At the r2SCAN level, a Ga atom (bonded to 4 O; 2.77 Å from the defect) at an O vacancy holding two H (charge +2; as one H on metal and a hydroxyl; the missing O was bonded to 2 In and 2 Ga; nearest metals Ga at 2.0 Å, In at 2.3 Å, Ga at 2.3 Å, In at 3.0 Å and In at 3.3 Å) in amorphous In-Ga oxide (In:Ga = 1:1) (remark: such values missed their lab check; a learned potential made the glass) shows a ⁷¹Ga QCC (C_Q) of 23.5 MHz and an asymmetry parameter of the nuclear quadrupole interaction of 0.29.
According to r2SCAN, an Ar interstitial defect in Mo3Al [#223] (most favorable position, Ar surrounded by 3 Mo and 2 Al atoms) has a Bader charge on Ar of -0.62 e and an Ar Bader volume of 13.1 Å³.
At the PBEsol level, the band of the antisymmetric deformation of GeH3 bonded to Ge (2 modes per cell) at the reacting site after the step GeH4(g) + Cl* → GeH3* + HCl(g) (at a surface Ge atom next to Si) on chlorine-covered 2×1 silicon (001) surface (in-plane cell area of 2.4 nm²) (remark: not checked against measurements; the product may have lower forms) shows a per-cell infrared absorption intensity for light polarized normal to the surface of 0.2 km/mol.
At the rev-vdW-DF2//r²SCAN+rVV10 level, the reaction H(surface) + 1/2 Cl2(g) → Cl(surface) + 1/2 H2(g) on mixed H/Cl-terminated Ge(110), made from the one-H-per-top-Ge-atom surface by replacing 0.7 H per nm² with Cl (surface area of 1.36 nm² per cell) (remark: r2SCAN+rVV10 missed its lab check on metals) shows a mean energy change of the reaction on going from zero to this coverage of -1.63 eV.